First-principles data

SevenNet-l3i5 (machine-learned potential) predicts that ordered Na0.6Li0.4F in I4/mmm, #139 has a formation energy per atom of -2.81 eV/atom.
PBEsol gives PdAuAg2 in Pmm2, #25 (-1% (001) biaxial strain) (remark: doubtful: the k-mesh, or the interpolation on it, may be too coarse) an electronic DOS in a window of about ±0.2 eV centered on the Fermi energy of 0.307 states/eV per atom and an average Fermi velocity of 9.195 10⁵ m/s.
PBE predicts that PtCu3 in Pmmm, #47 has a length of lattice vector a of 2.720 Å, a cell length b of 3.585 Å, a c lattice constant of 5.304 Å, a mass per unit volume of 12.38 g/cm^3 and a nearest-neighbor distance averaged over all atoms of 2.575 Å.
PBEsol predicts that MgZrInC in P-6m2, #187 has an electronic DOS in a window of about ±0.2 eV centered on the Fermi energy of 0.327 states/eV per atom.